DFT results

* SiO2 (amorphous, 4.1 surface OH per nm²), O atom (in C4H11O3Si; bonded to H and Si; donating an H bond to O) of the adsorbed product of the step O-Si(OEt)3* + H2O → O-Si(OH)(OEt)2* + EtOH (earlier: Si(OEt)4 binds at O-H and loses OEt as EtOH), coverage = 0.69/nm2: r²SCAN+rVV10 (remark: one small patch, and a learned potential made the glass; the surface is metastable, as it has a lower form; the product may have lower forms) d_O-H 0.97 Å, d_O-Si 1.61 Å, hydrogen-bond distance from the donated H to the O acceptor 1.91 Å, z − z(top heavy atom of the adsorbate-free surface) 0.9 Å
* bare, unpassivated (0001) surface of the α polymorph of Al2O3, O atom (bonded to H and C, and to Al of the surface) of intact adsorbed MeOH, coverage = 0.73/nm2: r²SCAN+rVV10 d_O-H 0.97 Å, d_O-C 1.46 Å, d(O–Al_surf) 1.90 Å, z − z(top heavy atom of the adsorbate-free surface) 2.1 Å
* fluorine-terminated m-HfO2(001) with a bridging F density of 7.6 nm⁻², O atom (bonded to H and C, and to Hf of the surface; donating an H bond to O) of intact adsorbed MeOH, coverage = 0.95/nm2: r²SCAN+rVV10 (remark: one of several forms of this termination; the surface is metastable, as it has a lower form) d_O-H 0.98 Å, d_O-C 1.44 Å, d(O–Hf_surf) 2.24 Å, hydrogen-bond distance from the donated H to the O acceptor 1.91 Å, z − z(top heavy atom of the adsorbate-free surface) 0.9 Å